1. aluminum nitride, substitutional Ru impurity at the Al site, charge +2, spin 1/2, about Cs symmetry, nucleus: Al with 4 N at 1.85 to 2.01 Å, 3.03 Å from the atom with the most spin: PBEsol on HSE06 geometries (remark: the isotropic part lacks core polarization) ²⁷Al Fermi contact coupling A_iso 21.7 MHz, ²⁷Al dipolar hyperfine coupling b (A∥ = a_iso + 2b) 3.43 MHz